First-principles data

When one CO2 molecule in amorphous SiO2 (at one cell's bottleneck, in a ring of 9 Si and 9 O atoms, centred 2.4 Å from the nearest atom of the undisturbed glass, closest contact C to O 2.53 Å, at the transition state) is calculated with r2SCAN+rVV10 (remark: a learned potential made the glass), the highest harmonic vibrational wavenumber of the guest in the rigid glass is 2410 cm-1, the ω_harm of the guest (2nd highest mode, fixed host) is 1350 cm-1, the harmonic wavenumber ν̃ of the 3rd highest guest mode in a rigid glass matrix is 640 cm-1, the 4th highest harmonic frequency from the guest-only partial Hessian is 630 cm-1, the 5th highest harmonic frequency from the guest-only partial Hessian is 200 cm-1 and the 6th highest harmonic frequency from the guest-only partial Hessian is 160 cm-1.